DFT results

I41/amd Sn(110) on F-43m ZnS(110) was studied in r2SCAN+rVV10, where its minimum interfacial distance equals 2.59 Å and its interfacial dipole energy equals -0.580 eV.

Ir(111) [Fm-3m]/Sb2Te3(0001) [R-3m] was studied in r2SCAN+rVV10, where its minimum interfacial distance equals 2.56 Å and its interfacial dipole energy equals 1.03 eV.

Ag(110) [Fm-3m]/KBiS2(10-14) [R-3m] was studied in r2SCAN+rVV10, where its minimum interfacial distance equals 2.55 Å and its interfacial dipole energy equals 0.800 eV.

TaS2(0001) [P63/mmc]/CrN(100) [Fm-3m] was studied in r2SCAN+rVV10, where its minimum interfacial distance equals 2.44 Å and its interfacial dipole energy equals 2.07 eV.

VH2(111) [Fm-3m]/Cu2HgSiTe4(001) [I-42m] was studied in r2SCAN+rVV10, where its minimum interfacial distance equals 1.65 Å and its interfacial dipole energy equals 0.218 eV.

NbN(100) [Fm-3m]/PbTe(100) [Fm-3m] was studied in r2SCAN+rVV10, where its minimum interfacial distance equals 3.04 Å and its interfacial dipole energy equals -0.718 eV.

KErS2(10-14) [R-3m]/SiO2(10-10) [P3221] was studied in r2SCAN+rVV10, where its minimum interfacial distance equals 2.04 Å.

Ni3Sn4(100) [C2/m]/AlInN2(100) [Pmc21] [wurtzite (11-20)] was studied in r2SCAN+rVV10, where its minimum interfacial distance equals 1.85 Å and its interfacial dipole energy equals 0.479 eV.

NbN(10-11) [P-6m2]/BaMg2P2(0001) [P-3m1] was studied in r2SCAN+rVV10, where its minimum interfacial distance equals 2.23 Å and its interfacial dipole energy equals 1.16 eV.

LaGa2(0001) [P6/mmm]/BeAl2O4(100) [Pnma] was studied in r2SCAN+rVV10, where its minimum interfacial distance equals 2.43 Å and its interfacial dipole energy equals 0.513 eV.

Pt(100) [Fm-3m]/B6O(0001) [R-3m], coincidence cell 3 was studied in r2SCAN+rVV10, where its minimum interfacial distance equals 2.03 Å and its interfacial dipole energy equals 0.273 eV.

Within r2SCAN+rVV10, PtCoO2(0001) [R-3m]/MgTiO3(0001) [R-3] is found to have a minimum interfacial distance of 2.12 Å and an interfacial dipole energy of 2.77 eV.

Within r2SCAN+rVV10, Pt(100) [Fm-3m]/ScF3(100) [Pm-3m] is found to have a minimum interfacial distance of 2.23 Å and an interfacial dipole energy of 0.0419 eV.

Fd-3m LaRh2(111) on R3m MoS2(0001) was studied in r2SCAN+rVV10, where its minimum interfacial distance equals 2.36 Å and its interfacial dipole energy equals -1.78 eV.

ThNi2(10-11) [P6/mmm]/B6O(01-12) [R-3m] was studied in r2SCAN+rVV10, where its minimum interfacial distance equals 1.99 Å and its interfacial dipole energy equals -1.19 eV.

Cu(110) [Fm-3m]/Na3OCl(110) [Pm-3m] was studied in r2SCAN+rVV10, where its minimum interfacial distance equals 1.99 Å and its interfacial dipole energy equals 3.22 eV.